Simulation summary

With optB86b-vdW, we obtain for Sn2HfTe6 (C2/m) (constrained to the Sn2TiTe6 lattice) a density of states within about 0.2 eV of the Fermi level of 0.708 states/eV per atom.

With GGA-PBEsol, we obtain for Ba2MgCd3Ge4 (C222) a density of 6.373 g/cm³, a mean distance to the nearest neighbour of 2.830 Å, a lattice constant a of 6.541 Å, a lattice constant b of 11.26 Å, a lattice constant c of 6.557 Å and a mean distance from Mg to its 4 nearest neighbours of 2.745 Å.

Calculations on In3NAsSb (P3m1) with HSE12 yield a calculated band gap of 0.00 eV.

Calculations on delafossite PdCoO2 (R-3m) with PBEsol+DMFT yield a largest lasting moment of a d shell in the paramagnet of 0.038 μB, a largest instantaneous moment of a d shell of 1.029 μB and a mass enhancement of the quasiparticles of 1.217.

Calculations on KAuTe2 (P4/mbm) with SCAN yield a volume of 33.4 Å³/atom.

Calculations on AlGa3S6 (P1) with r²SCAN yield a formation energy of -0.94 eV/atom.

With PET-MAD-S 1.6 (machine-learned potential), we obtain for RbHgBiF6 (P312) a shear modulus (Hill average) of 6.43 GPa, a Young's modulus (Hill average) of 17.69 GPa, an elastic constant C11 of 47.40 GPa, an elastic constant C12 of 36.77 GPa, an elastic constant C13 of 16.72 GPa and an elastic constant C33 of 19.01 GPa.

Calculations on VP4 (C2/c) (-2.4% (100) biaxial strain, out-of-plane dimension fixed) with HSE yield a density of states within about 0.2 eV of the Fermi level of 0.288 states/eV per atom, an energy relative to the unstrained cell of 16.85 meV/atom and a mean in-plane stress, positive in tension of -7.822 GPa.

With MACE-MPA-0 (machine-learned potential), we obtain for GaSbO4 (F-43m) a formation energy of -1.44 eV/atom.

Calculations on TaSi2C3 (Imm2) with BEEF-vdW yield a volume of 11.7 Å³/atom.

With r²SCAN, we obtain for Sr2MgS3 (P-3m1) a lowest optical phonon at the zone centre (negative if imaginary) of 90.80 cm⁻¹, a mean lattice thermal conductivity at 300 K of 2.610 W/(m K), a lattice thermal conductivity across the c axis at 300 K of 2.409 W/(m K), a lattice thermal conductivity along the c axis at 300 K of 3.010 W/(m K) and a mean lattice thermal conductivity at 300 K with a single isotope of each element of 2.623 W/(m K).

Calculations on BaSrAl4 (Imm2) with TM yield a density of states within about 0.2 eV of the Fermi level of 0.173 states/eV per atom.

Calculations on Hg3ZnSe2Te2 (R3m) with PET-MAD-S 1.6 (machine-learned potential) yield an elastic constant C44 of 13.45 GPa, a Poisson's ratio (Hill average) of 0.352, a longitudinal speed of sound in a polycrystal of 2.941 km/s, a transverse speed of sound in a polycrystal of 1.407 km/s and an elastic Debye temperature of 150.3 K.

With r²SCAN, we obtain for NiAu3 (P4/mmm) a lattice constant a of 2.925 Å, a lattice constant c of 7.354 Å, a density of 17.15 g/cm³, a mean distance to the nearest neighbour of 2.700 Å, a shortest distance from Au to its first shell of neighbours of 2.629 Å and a longest distance from Au to its first shell of neighbours of 2.925 Å.

Calculations on PtPdNi4 (F-43m) with GGA-PBEsol (remark: without LO-TO splitting) yield a highest zone-center phonon frequency of 411 cm-1.

Calculations on Pb5STe4 (R3m) with vdW-DF-cx yield a volume of 42.1 Å³/atom.

Calculations on PdTeSe4 (P2/m) with GGA-PBEsol yield a density of states within about 0.4 eV of the Fermi level of 0.378 states/eV per atom, a shear modulus (Hill average) of 21.35 GPa, a Young's modulus (Hill average) of 56.04 GPa, a highest zone-centre vibration of the computed cell of 223.7 cm⁻¹, a Poisson's ratio (Hill average) of 0.312 and a longitudinal speed of sound in a polycrystal of 3.392 km/s.

With GGA-PBEsol, we obtain for Ba3MgO (Pm-3m) (+1% biaxial strain in the (001) plane) a lowest optical phonon at the zone centre (negative if imaginary) of 27.91 cm⁻¹.

With HSE, we obtain for BaPtNi (Imma) a calculated band gap of 0.00 eV.

With HSEsol, we obtain for Hf4GeC2S (P-6m2) a calculated band gap of 0.00 eV.

With PET-OMAD-S+D3(BJ) (machine-learned potential), we obtain for Hf2SnS2Se4 (P3m1) a lowest optical phonon at the zone centre (negative if imaginary) of 24.81 cm⁻¹.

Calculations on Hf2ZrC2N (I4mm) with LDA yield a calculated band gap of 0.00 eV.

Calculations on PbCdSnS3 (P3m1) (-1.5% equibiaxial strain in (0001)) with HISS yield a volume of 23.2 Å³/atom.

With GGA-PBEsol, we obtain for Ca2AuPd (P4/mmm) a resistivity times mean free path, ρλ (mean over directions) of 13.43 10⁻¹⁶ Ω m², a resistivity times mean free path, ρλ (in the basal plane) of 13.64 10⁻¹⁶ Ω m², a resistivity times mean free path, ρλ (along c) of 13.03 10⁻¹⁶ Ω m², a Poisson's ratio (Hill average) of 0.307, a longitudinal speed of sound in a polycrystal of 3.622 km/s and a transverse speed of sound in a polycrystal of 1.910 km/s.